Simulation summary

Compound; Symmetry; Functional; Remark; Compression modulus [GPa]
orthorhombic Hf₂NbRh₆Zn₃; Immm, No. 71; PET-OMat-S (machine-learned potential); -; 185
tetragonal Ag₄CuAu₃Sb₄; I4̄2m, No. 121; PET-MAD-S 1.6 (machine-learned potential); -; 73
cubic In₄Ni₄Bi₃Sb; P4̄3m, No. 215; PET-OMat-S (machine-learned potential); -; 73
tetragonal SrCu₃O₄; P4/mmm, No. 123; DFT (PBEsol); -; 94
hexagonal SrCu₂Si; P6₃/mmc, No. 194; DFT (PBEsol); -; 70
tetragonal TiSnS₄; I4̄, No. 82; PET-MAD-S 1.6+D3(BJ) (machine-learned potential); -; 20
trigonal hafnium molybdate; P3̄m1, No. 164; vdW-DF2; doubtful: the cell is unstable against strain in DFT; 33
monoclinic YSc₂In₂N₅; Cm, No. 8; DFT (PBEsol); -; 186